- Ti atom at the coherent Ir/Ru interface with Ir(111) ∥ Ru(0001), one solute atom per 0.77 nm², matched at 1:1 surface cells, rotated by 0°, Ru strained by 0.5% and 0.5%: RPBE (remark: not checked against measurements; an idealized interface, with no sites tried inside the Ru) segregation energy from a substitutional site in bulk Ir (negative if bound) (most stable site) 0.14 eV